Computed values

Within HSE06, Ba2Mg2B2TeO10 in Cmce is found to have a theoretical minimum direct energy gap of 5.21 eV, a theoretical electronic band gap E$_g$ with SOC included of 5.14 eV and a theoretical direct gap E$_g$,dir with spin-orbit coupling included of 5.21 eV. BaSrNi2As4 in Amm2 was studied in r2SCAN, where its ρλ along the worst axis equals 59.4 ×10⁻¹⁶ Ω m².